Computed values

tetragonal Ba₂MnNbO₆ (I4/mmm) was studied in r²SCAN+U, where its ΔHf equals -3.0 eV per atom.
Within r2SCAN meta-GGA, orthorhombic Ag₄ZnAl (Cmmm) is found to have a ΔHf of 0.0 eV per atom.
Within r2SCAN meta-GGA, Mg2Rh5SnP2 (P4/mbm) is found to have a ΔHf of -0.7 eV per atom.
Within r2SCAN meta-GGA, orthorhombic Ca₃Au₄Ge₄ (Immm) is found to have a ΔHf of -0.6 eV per atom.